Computed values

| crystal | case | theory | remark | electric quadrupole interaction constant C_Q(⁶⁷Zn) [MHz] |
|---|---|---|---|---|
| amorphous Ga-Zn oxide (Ga:Zn = 1:5) | Zn atom (bonded to 4 O at 1.92 to 2.06 Å), defect-free, quenched sample 3 | LAK on r2SCAN geometries | such values missed their lab check; a learned potential made the glass | -21.9 |
| amorphous In-Zn-O with In:Zn = 1:2 | Zn atom (bonded to 4 O at 1.96 to 2.07 Å), defect-free, quenched sample 7 | r2SCAN with semicore states | such values missed their lab check; a learned potential made the glass | 44.4 |